crystal	symmetry	case	method	remark	result
Sb2AsS2	C2/m, No. 12	(001) in-plane biaxial strain of +2.25%, no out-of-plane cell relaxation	rVV10	-	strain energy per atom 6.520 meV per atom; average in-plane stress (tensile positive) 1.689 GPa
TaScO4	Cmmm, No. 65	-1% [010] uniaxial strain	DFT (PBEsol)	-	strain energy per atom 1.232 meV per atom; uniaxial stress σ (positive in tension) -3.000 GPa
Rh	-	uniaxial [110] strain of +2%, laterally clamped	MEAM (force field)	-	strain energy per atom 8.056 meV per atom; uniaxial stress σ (positive in tension) 9.110 GPa
theta-CuAl2	I4/mcm, No. 140	-0.75% [100] uniaxial strain	HSE06 hybrid DFT	-	strain energy per atom 0.400 meV per atom; uniaxial stress σ (positive in tension) -1.176 GPa
SrCF	C2/m, No. 12	-3% isotropic strain within the (001) plane	DFT (PBEsol)	-	strain energy per atom 10.92 meV per atom; average in-plane stress (tensile positive) -3.318 GPa
wurtzite GaAs	P63mc, No. 186	+3.6% [0001]/[1-100] shear strain	PET-OMAD-S (machine-learned potential)	-	strain energy per atom 2.865 meV per atom; shear stress 1.123 GPa
Nb2GaAlO8	Cm, No. 8	uniaxial [001] strain of +1%, laterally clamped	PET-MAD-S 1.6+D3(BJ) (machine-learned potential)	-	strain energy per atom 1.118 meV per atom; uniaxial stress σ (positive in tension) 2.934 GPa
GaIn4AsSb4	Imm2, No. 44	+0.8% isotropic strain within the (001) plane	r2SCAN meta-GGA	doubtful	strain energy per atom 0.824 meV per atom
In3Co4Mn	R-3m, No. 166	+0.5% isotropic strain within the (0001) plane	r2SCAN meta-GGA	doubtful	strain energy per atom 0.701 meV per atom; average in-plane stress (tensile positive) 1.382 GPa
CsRbNaYCl6	F-43m	-2.4% biaxial strain in the (001) plane	r2SCAN meta-GGA	-	strain energy per atom 7.381 meV per atom; average in-plane stress (tensile positive) -1.517 GPa
MgCoIrSn	F-43m	-1.5% biaxial strain in the (110) plane	MACE-MPA-0 (machine-learned potential)	-	strain energy per atom 5.988 meV per atom; average in-plane stress (tensile positive) -4.334 GPa
enargite-type Cu3PSe4	-	+2% [100] uniaxial strain	DFT (PBEsol)	-	strain energy per atom 1.835 meV per atom; uniaxial stress σ (positive in tension) 1.498 GPa
ZrTeSe4	C2/m, No. 12	(100) in-plane biaxial strain of +3%, no out-of-plane cell relaxation	PET-OMat-S+D3(BJ) (machine-learned potential)	-	strain energy per atom 16.59 meV per atom; average in-plane stress (tensile positive) 3.227 GPa
Ge2N2O	Imm2, No. 44	+2% isotropic strain within the (100) plane	MACE-MPA-0 (machine-learned potential)	-	strain energy per atom 5.552 meV per atom; average in-plane stress (tensile positive) 3.003 GPa
TiPt3Al5	Imm2	+3% uniaxial strain along [100], other dimensions held	PET-OMAD-S (machine-learned potential)	-	strain energy per atom 8.669 meV per atom; uniaxial stress σ (positive in tension) 5.322 GPa
Cu2Ba2AsSbF2	P4mm, No. 99	-2.4% isotropic strain within the (001) plane	r2SCAN meta-GGA	doubtful	strain energy per atom 6.820 meV per atom
L12 SnPt3	-	+1% [111] uniaxial strain	PET-OMAD-S (machine-learned potential)	-	strain energy per atom 0.965 meV per atom; uniaxial stress σ (positive in tension) 1.909 GPa
Pd2W3	I4/mmm, No. 139	+3% isotropic strain within the (110) plane	HSE06 hybrid DFT	doubtful	strain energy per atom 10.83 meV per atom
Al4GaY2Si	Amm2, No. 38	+1.5% isotropic strain within the (001) plane	HSE06 hybrid DFT	doubtful	strain energy per atom 1.661 meV per atom
ZnNi8	I4/mmm, No. 139	-2% [110] uniaxial strain	PET-OMat-S (machine-learned potential)	-	strain energy per atom 1.781 meV per atom; uniaxial stress σ (positive in tension) -2.510 GPa
CrRu2Rh6	C2/m	+1.2% biaxial strain in the (001) plane	SevenNet-0 (machine-learned potential)	-	strain energy per atom 4.045 meV per atom; average in-plane stress (tensile positive) 3.763 GPa
Zr2Al2TeSe	P4mm, No. 99	(110) in-plane biaxial strain of +2%, no out-of-plane cell relaxation	PET-OMat-S (machine-learned potential)	-	strain energy per atom 8.370 meV per atom; average in-plane stress (tensile positive) 2.900 GPa
Hf2TiSe6	C2/m	-0.5% uniaxial strain along [010]	r2SCAN+D3(BJ)	-	strain energy per atom 0.267 meV per atom; uniaxial stress σ (positive in tension) -0.598 GPa
In6S7	P21/m, No. 11	+1.6% [010] uniaxial strain	r2SCAN meta-GGA	-	strain energy per atom 1.346 meV per atom; uniaxial stress σ (positive in tension) 1.173 GPa